At the rev-vdW-DF2 level, Al(CH3CH(CH2)CH3)2(acac) adsorbed on Al/Cu-terminated θ-CuAl2(101) (acac: acetylacetonate) shows a longest C-O bond length within the adsorbate of 1.50 Å.